Simulation summary

SrAu2SiSe4 (space group I222) by mBJ => calculated widest gap near the Fermi level 1.494 eV, calculated gap between filled and empty levels 1.494 eV
NbRb2Cl4Br2 (space group #139) by PBEsol+DMFT => largest lasting moment of a d shell in the paramagnet 0.923 μB, largest instantaneous moment of a d shell 1.619 μB
Ga3CuAu4La2 (space group #115), point defect Pd_Au (site 3 of 3), 25% Pd doping by HISS => density of states within about 0.4 eV of the Fermi level 0.441 states/eV per atom
Rb2NiBr5 (space group I4mm), (100) surface, 14.9 Å film by HISS => largest spin moment on one atom 1.295 μB
MgSi2O5 (space group #63), (001) face, 14.4 Å slab by PBEsol => electron affinity 4.05 eV
Ga2NAs (space group #160), neutral point defect v_Ga (4-fold site), simulation box of 28 atoms by r2SCAN (remark: doubtful) => density of states within about 0.4 eV of the Fermi level 0.125 states/eV per atom
Au7Sb3 (space group P-1), neutral Au vacancy (site 1 of 4), 30-atom cell by PBEsol => density of states within about 0.4 eV of the Fermi level 0.388 states/eV per atom
V2Ti2C3 (space group #12) by PET-OMat-S (machine-learned potential) => volume 10.9 Å³/atom